Computed values

## SnSi<sub>10</sub>C (Pm, monoclinic), Ga incorporated on the Si sublattice (site 10 of 10), 1/40 substitution
GFN1-xTB (tight binding) results
computed energy gap between occupied and unoccupied states: 0.000 eV

## Cu<sub>2</sub>GeSeTe<sub>2</sub> (Cm, monoclinic)
EV93 results
computed energy gap between occupied and unoccupied states: 0.069 eV

## Ga<sub>2</sub>AlAs<sub>3</sub> (R3, rhombohedral), neutral vacancy on the As sublattice (site 3 of 4), 48-atom simulation cell
PBEsol results
computed energy gap between occupied and unoccupied states: 0.000 eV

## V<sub>2</sub>CdCl<sub>6</sub> (C2/m, monoclinic), Cr incorporated on the vanadium sublattice, 1/6 substitution
HSE06 results
remark: not the ground state
computed energy gap between occupied and unoccupied states: 2.732 eV
total magnetization of the cell: 19 μ_B
highest spin magnetic moment among all atomic sites: 3.630 μ_B

## epsilon-InSe, Ag incorporated on the In sublattice (site 1 of 2), 1/16 substitution
LDA results
computed energy gap between occupied and unoccupied states: 0.000 eV

## BaSn<sub>2</sub>O<sub>3</sub> (Pca2<sub>1</sub>, orthorhombic), N incorporated on the O sublattice (site 2 of 3), 1/12 substitution
PBEsol results
remark: doubtful
computed energy gap between occupied and unoccupied states: 0.000 eV

## Pd<sub>2</sub>OCl<sub>2</sub> (I4<sub>1</sub>/amd, tetragonal), neutral vacancy on the Pd sublattice, 30-atom simulation cell
PBE0 results
computed energy gap between occupied and unoccupied states: 1.221 eV
total magnetization of the cell: 2 μ_B
highest spin magnetic moment among all atomic sites: 0.510 μ_B

## BaCrO<sub>4</sub> (I4<sub>1</sub>/amd, tetragonal), Cs incorporated on the Ba sublattice, 1/6 substitution
TPSSh results
computed energy gap between occupied and unoccupied states: 0.000 eV

## HfPtSi (Pnma, orthorhombic), Sb incorporated on the Si sublattice, 1/8 substitution
HSE06 results
computed energy gap between occupied and unoccupied states: 0.000 eV

## Cu<sub>4</sub>In<sub>3</sub>GaO<sub>8</sub> (P2/m, monoclinic), N incorporated on the O sublattice (site 3 of 4), 1/16 substitution
DD-RSH-CAM results
computed energy gap between occupied and unoccupied states: 0.000 eV
total magnetization of the cell: 1 μ_B
highest spin magnetic moment among all atomic sites: 0.669 μ_B

## In<sub>4</sub>Ga<sub>3</sub>N<sub>7</sub> (Cm, monoclinic)
LDA results
computed energy gap between occupied and unoccupied states: 0.020 eV

## chalcopyrite CdSiAs<sub>2</sub>, Re incorporated on the Si sublattice, 1/8 substitution
HSE06 results
computed energy gap between occupied and unoccupied states: 0.357 eV